r2SCAN+rVV10 gives WF<sub>6</sub> on α-cristobalite SiO<sub>2</sub> (101) with 4.9 Cl per square nanometre (coverage 0.61 per nm², intact) a shortest nonbonded W···Cl distance between adsorbate W and surface Cl of 4.04 Å and a largest W-F bond length change upon adsorption of 0.006 Å.